Experimentally, CuF2 (P21/c) has a formation enthalpy of -549.2 kJ/mol (298 K). We ran r²SCAN+U on CuF2 (cupric fluoride) (#12) and found that its formation energy is -1.85 eV/atom.
When V2Ni6Rh (C2/m) is calculated with r2SCAN, the states at the Fermi level per eV per atom of its element (V 3d) is 0.95, the states at the Fermi level per eV per atom of its element (Ni 3d) is 0.88 and the states at the Fermi level per eV per atom of its element (Rh 4d) is 0.86.
When IrLaNiPSn (#129) is calculated with r2SCAN, the electrons per atom (filled shells, La 5d) is 2.4, the band centre from the Fermi level (filled shells, La 5d) is -3.02 eV, the electrons per atom (filled shells, La 4f) is 0.2, the band centre from the Fermi level (filled shells, La 4f) is -2.11 eV, the electrons per atom (filled shells, Ni 3d) is 8.9 and the band centre from the Fermi level (filled shells, Ni 3d) is -2.07 eV.
We ran r2SCAN on As4Ca2NiPt3 (#115) and found that its unscreened plasma energy of free electrons is 3.93 eV, its least unscreened plasma energy over polarisations is 3.25 eV, its lowest plasmon is 16.94 eV, its plasmonic quality −ε1/ε2 at 633 nm is 0.48, its sunlight absorbed by an opaque piece is 43 % and its daylight through a 10 nm film is 45 %.